Task: estimate the PBEsol result for Sn₅PbS₆ [C2/m, No. 12].
Answer: ΔHf -0.47 eV atom⁻¹

Task: estimate the optB88-vdW result for Zn₂CuPt₉ [P4/mmm, No. 123] (remark: doubtful: it includes the strain energy of another functional's geometry).
Answer: ΔHf -0.24 eV atom⁻¹

Q: What does PBEsol give for CaCs₂ICl₃ [Immm, No. 71]?
A: The ΔHf is -2.09 eV atom⁻¹.

Q: What does optB86b-vdW give for Ti6Pt7Al16 [Fm-3m] (remark: doubtful: it includes the strain energy of another functional's geometry)?
A: The ΔHf is -0.80 eV atom⁻¹.

Q: What does SevenNet-0 (machine-learned potential) give for beta-USi₂?
A: The ΔHf is -0.38 eV atom⁻¹.
In experiments on USi2 (phase not stated), the formation enthalpy is -0.448 eV/atom (298 K).

Q: What does PBEsol give for Ti3Ni [P63/mmc]?
A: The ΔHf is -0.09 eV atom⁻¹.

Task: estimate the LDA result for Y₂Se₃ [Fddd, No. 70] (remark: doubtful: it includes the strain energy of another functional's geometry).
Answer: ΔHf -1.92 eV atom⁻¹

Q: What does HSE06 give for TaZr₂Si₂ [P4/mbm, No. 127] (remark: doubtful: it includes the strain energy of another functional's geometry)?
A: The ΔHf is -0.95 eV atom⁻¹.